When the (110) surface plane of cubic MgHfPtZn [F-43m] (9.1 Å thick film) is calculated with r2SCAN, the average DOS within approximately ±0.2 eV of the Fermi level is 0.548 states/eV per atom.
When the (10-10) surface plane of rhombohedral Zr3O [R-3c] (4.8 Å thick film) is calculated with r2SCAN, the average DOS within approximately ±0.2 eV of the Fermi level is 0.815 states/eV per atom.
When the (10-10) surface of Ti2Co3Ge [P63/mmc] (12.5 Å film) is calculated with r2SCAN, the average DOS within approximately ±0.2 eV of the Fermi level is 1.019 states/eV per atom.
When the (010) surface plane of orthorhombic Ag3SF2 [Immm] (4.9 Å thick film) is calculated with PBEsol, the average DOS within approximately ±0.2 eV of the Fermi level is 0.240 states/eV per atom.
We ran PBEsol on hexagonal Mn6Ge2P [P-62m] (remark: doubtful: it relaxed to a cell whose proportions differ from the given one's by over 8%) and found that its average DOS within approximately ±0.2 eV of the Fermi level is 0.765 states/eV per atom, its spin polarisation in the vicinity of the Fermi level is 58.84 %, its VRH shear modulus G is 82.82 GPa, its E_Hill is 217.5 GPa, its C11 is 315.6 GPa and its C12 is 135.2 GPa.
We ran HSE06 on the (10-10) surface plane of hexagonal HfPdSi [P-62m] (13.2 Å thick film) and found that its average DOS within approximately ±0.2 eV of the Fermi level is 0.226 states/eV per atom.
We ran WC on the (100) surface plane of monoclinic Hf6C3N2O [C2/m] (6.8 Å thick film) and found that its average DOS within approximately ±0.2 eV of the Fermi level is 0.221 states/eV per atom.
When the (100) surface of Sn2HgBi2 [P4/mbm] (12.9 Å film) is calculated with HSEsol+SOC, the average DOS within approximately ±0.2 eV of the Fermi level is 0.319 states/eV per atom.
When CoCuSn2 [P-3m1] is calculated with PBEsol, the average DOS within approximately ±0.2 eV of the Fermi level is 0.623 states/eV per atom and the mean Fermi velocity ⟨vF⟩ is 5.716 10⁵ m/s.
When a (100) thin film of BaAu4As2 (thickness ≈ 12 Å, indices referred to the ordered cell, Ag substituted for the outermost Au) is calculated with HSE06, the average DOS within approximately ±0.2 eV of the Fermi level is 0.122 states/eV per atom.
We ran HSE06 on the (001) surface plane of orthorhombic Sc6Ru5Sn [Immm] (6.8 Å thick film) and found that its average DOS within approximately ±0.2 eV of the Fermi level is 0.698 states/eV per atom.
We ran WC on the (101) surface plane of tetragonal Ta2Pt [I4/mmm] (13.7 Å thick film) and found that its average DOS within approximately ±0.2 eV of the Fermi level is 0.829 states/eV per atom.
When monoclinic IrPdSi2 [P2_1/m] is calculated with mBEEF, the average DOS within approximately ±0.2 eV of the Fermi level is 0.186 states/eV per atom.
We ran r2SCAN on the (100) surface of Rb3NiO2 [P42/mnm] (6.2 Å film) and found that its average DOS within approximately ±0.2 eV of the Fermi level is 0.664 states/eV per atom and its largest on-site spin moment is 1.006 μB.
When the (100) surface plane of orthorhombic Rh2Ge [Pnma] (10.8 Å thick film) is calculated with HSE06, the average DOS within approximately ±0.2 eV of the Fermi level is 0.497 states/eV per atom.
We ran SOGGA on the (101) surface plane of tetragonal Au4Cu [I4/mmm] (11.3 Å thick film) and found that its average DOS within approximately ±0.2 eV of the Fermi level is 0.307 states/eV per atom.
We ran vdW-DF3-opt2 on a (100) thin film of VWRu (thickness ~8 Å, Os replacing the outermost Ru atoms) and found that its average DOS within approximately ±0.2 eV of the Fermi level is 1.007 states/eV per atom.
We ran BEEF-vdW on the (100) surface plane of tetragonal Ti2MoGa2 [P4/mbm] (13.5 Å thick film) and found that its average DOS within approximately ±0.2 eV of the Fermi level is 0.922 states/eV per atom.
We ran PBEsol on the (11-20) surface plane of rhombohedral RhCo5Ni [R3m] (6.3 Å thick film) and found that its average DOS within approximately ±0.2 eV of the Fermi level is 1.244 states/eV per atom, its spin polarisation in the vicinity of the Fermi level is -57.35 % and its largest on-site spin moment is 1.968 μB.
When the (110) surface plane of tetragonal MgLaSi2 [I4_1/amd] (4.5 Å thick film) is calculated with HSE06, the average DOS within approximately ±0.2 eV of the Fermi level is 0.347 states/eV per atom.
We ran r2SCAN on the (11-20) surface plane of rhombohedral Pt2PdGe4 [R-3m] (4.0 Å thick film) and found that its average DOS within approximately ±0.2 eV of the Fermi level is 0.587 states/eV per atom.
When the (110) surface of MgCoZn12 [C2/m] (11.7 Å film) is calculated with HSE06, the average DOS within approximately ±0.2 eV of the Fermi level is 0.229 states/eV per atom.
We ran TM on a (100) thin film of ZrPd2Zn2 (thickness ≈ 11 Å, indices referred to the ordered cell, Au substituted for the outermost Pd) and found that its average DOS within approximately ±0.2 eV of the Fermi level is 0.694 states/eV per atom.
We ran HSE06 on the (110) surface plane of B2 ScZn (9.3 Å thick film) and found that its average DOS within approximately ±0.2 eV of the Fermi level is 0.987 states/eV per atom.
We ran r2SCAN on a (001) thin film of MgScNi (thickness ≈ 8 Å, indices referred to the ordered cell, Zn substituted for the outermost Mg) and found that its average DOS within approximately ±0.2 eV of the Fermi level is 0.824 states/eV per atom.
When tetragonal CaNi2Cu4 [I4/mmm] is calculated with PBEsol, the average DOS within approximately ±0.2 eV of the Fermi level is 0.569 states/eV per atom.
When hexagonal Sc3RuAl3Sn2 [P-62m] is calculated with HISS, the average DOS within approximately ±0.2 eV of the Fermi level is 0.176 states/eV per atom.
We ran LDA on the (100) surface plane of tetragonal LaZnNiGe2 [I-4m2] (6.2 Å thick film) (remark: doubtful) and found that its average DOS within approximately ±0.2 eV of the Fermi level is 0.639 states/eV per atom.
We ran LDA on fluorite-type PtSn2 and found that its average DOS within approximately ±0.2 eV of the Fermi level is 0.358 states/eV per atom and its mean Fermi velocity ⟨vF⟩ is 8.793 10⁵ m/s.
We ran PBEsol on the (010) surface plane of monoclinic AgCuAl [P2_1/m] (4.4 Å thick film) (remark: doubtful) and found that its average DOS within approximately ±0.2 eV of the Fermi level is 0.547 states/eV per atom.
We ran SG4 on the (110) surface plane of orthorhombic CaNiGa2 [Cmcm] (7.4 Å thick film) (remark: doubtful) and found that its average DOS within approximately ±0.2 eV of the Fermi level is 0.424 states/eV per atom.
We ran WC on the (010) surface plane of monoclinic NbMo5 [C2/m] (8.9 Å thick film) (remark: doubtful) and found that its average DOS within approximately ±0.2 eV of the Fermi level is 0.791 states/eV per atom.